Calculated properties

Q: What does r2SCAN+U give for Fe2(OH)3Cl (space group C2/m)?
A: The effective hole mass along the crystallographic c axis is 6.7 m₀.